Simulation summary

BN, recoiling B atom, hexagonal BN structure, bonded to 3 N, 192-atom cell at 0 K, at r2SCAN+rVV10's lattice, kicked along [0.37 -1 0.63 0.62], 58° from pointing at a bonded neighbour, on a line that passes 0.6 Å from the N atom 4.1 Å ahead by r²SCAN molecular dynamics → peak kinetic energy of any non-PKA atom (11.9 eV recoil) 1.3 eV, peak kinetic energy of any non-PKA atom (14.3 eV recoil) 1.5 eV, peak kinetic energy of any non-PKA atom (17.2 eV recoil) 1.6 eV, peak kinetic energy of any non-PKA atom (18.8 eV recoil) 1.5 eV, peak kinetic energy of any non-PKA atom (20.6 eV recoil) 2.2 eV, peak kinetic energy of any non-PKA atom (22.6 eV recoil) 2.5 eV